Calculated properties

Q: What does PET-OMat-S (machine-learned potential) give for the Ni-Cu compound Ni3Cu4 in C2/m, monoclinic?
A: The shear modulus (Hill average) is 69.17 GPa, the Young's modulus (Hill average) is 182.9 GPa, the Poisson's ratio (Hill average) is 0.322, the longitudinal speed of sound in a polycrystal is 5.394 km/s, the transverse speed of sound in a polycrystal is 2.763 km/s and the elastic Debye temperature is 411.1 K.

Task: estimate the PET-OMAD-S (machine-learned potential) result for In3AlN3Sb in Pmm2, orthorhombic.
Answer: shear modulus (Hill average) 37.43 GPa and Young's modulus (Hill average) 99.73 GPa